First-principles data

isolated system of one neutral xenon atom and one neutral thallium atom, lowest electronic state found, classical scattering, repulsive part of the potential, vs. center-of-mass energy by scalar-relativistic Hartree-Fock (remark: not checked against measurements) => momentum-transfer cross section (at 100 eV) 6.39 Å², momentum-transfer cross section (at 300 eV) 4.10 Å², momentum-transfer cross section (at 1000 eV) 2.38 Å², momentum-transfer cross section (at 3000 eV) 1.32 Å²
amorphous Ga-Zn oxide (Ga:Zn = 1:1), Ga atom (neighbours O at 1.83, 1.84 and 1.96 Å; nearest metal Zn at 3.02 Å; 1.87 Å from the defect) with the most spin in its sphere at an O vacancy (charge +1; the missing O was bonded to 2 Ga and 1 Zn; nearest metals Ga at 1.9 Å, Zn at 1.9 Å, Ga at 2.5 Å, Zn at 3.0 Å and Ga at 3.4 Å) by r²SCAN (remark: not checked against measurements; a learned potential made the glass; this method's Ga and In couplings were 30 to 70% too small in two measured radicals; the isotropic part lacks core polarization; this form is never the stable one in HSE06) => isotropic ⁶⁹Ga hyperfine coupling 1727 MHz, principal ⁶⁹Ga hyperfine value (smallest in size) 1660 MHz, principal ⁶⁹Ga hyperfine value (middle in size) 1664 MHz, principal ⁶⁹Ga hyperfine value (largest in size) 1858 MHz
Ta in the Σ7 (0001) twist grain boundary of HCP Ru, area per solute atom of 1.33 nm² by PBEsol (remark: the same calculation in r2SCAN missed its lab check) => segregation energy from a substitutional site in bulk Ru (negative if bound) (most stable site) -0.35 eV
loss of one H atom from adsorbed CH3C(CH2)OH to the Rh(211) surface, leaving CH3C(CH)OH* and H* by optB88-vdW//rev-vdW-DF2 (remark: the same calculation in rev-vdW-DF2 missed its lab check) => activation barrier from the adsorbed reactant 0.51 eV, energy of the transition state relative to the gas-phase reactant -1.28 eV
scandium-doped zinc blende GaN, 16.7 at.% on the cation sublattice, fully relaxed, single Ga40Sc8N48 SQS by LDA (remark: not checked against measurements) => energy relative to the wurtzite phase 24.3 meV per formula unit
formation of acac* and O* from CH3C(O)2CHC(CH3)O* on the (111) surface of Ni, acac: acetylacetonate by optB88-vdW//rev-vdW-DF2 (remark: not checked against measurements) => reaction energy (each species adsorbed separately) -1.03 eV
the gas-phase dissociative ionization e⁻ + InEt2(hmds) → InEt2⁺ + hmds + 2 e⁻, hmds: bis(trimethylsilyl)amido by r²SCAN-D4//ωB97X-D3(BJ) (remark: not checked against measurements) => thermochemical threshold energy at 0 K 9.10 eV
gaseous Sn(NEtMe)⁺, singlet, cation of: (ethylmethylamido)tin by ωB97X-D3(BJ) => Sn-N distance 1.960 Å